Calculated properties

Within rev-vdW-DF2, GeCdSeTe (P-6m2) is found to have a heat of formation of -0.1 eV atom⁻¹. Within SevenNet-0 (machine-learned potential), LaTa3O9 (C2/m) (-1.6% uniaxial strain along [001]) is found to have an elastic strain energy of 1.823 meV per atom and a uniaxial stress (tension positive) of -2.478 GPa. SnCoCuAg (F$\bar{4}$3m) was studied in GGA-PBEsol, where its volume equals 15 Å^3/atom. Within Stillinger-Weber (force field), an atomically thin sheet of WTeSe (remark: without LO-TO splitting) is found to have a highest optical phonon frequency at Γ of 339 cm⁻¹.